Simulation summary

gas-phase ligand exchange InF3 + Si(CH3)3(N(CH3)2) → In(N(CH3)2)F2 + SiF(CH3)3 by ωB97X-D3(BJ) -> activation entropy ΔS‡ at 298 K and 1 bar for the singlet pathway from isolated reactants -205.6 J/(mol K), zero-point energy correction to the activation enthalpy from separated reactants (singlet pathway) 9.3 kJ mol⁻¹